H-terminated Si0.5Ge0.5(100)-(2×1) (one H per dimer atom), N atom (in NH2; bonded to 2 H, and to Si of the surface) of reacted NH (turned into NH2 (with H from the slab, on Si)), surface coverage 0.82 nm⁻²; r2SCAN+rVV10 (remark: one random arrangement of the alloy; other products may be lower); N-H bond distance 1.01 Å; r(N_ads–Si_surf) 1.72 Å; vertical offset Δz from the highest non-H atom of the pre-adsorption surface 1.5 Å
HfO2(001) (monoclinic, aminated, 3.8 bridging NH2 + 3.8 bridging OH per nm²), surface N atom (bonded to 2 H, and to O of the adsorbate; 1.2 Å above the adsorbate-free surface's top heavy atom) beside reacted atomic O (turned into H2NO (with NH2 from the slab, on Hf)), surface coverage 0.95 nm⁻²; r2SCAN+rVV10 (remark: the surface is metastable, as it has a lower form; other products may be lower); N-H bond distance 1.02 Å; N–O(ads) bond length 1.43 Å